## TaNb3CrN5 (R3m), at 4 GPa
PBEsol results
computed VBM–CBM gap: 0.0 eV

## ScCrInC (P-6m2, No. 187), in the unit cell of ScNbInC
PBEsol results
computed VBM–CBM gap: 0.0 eV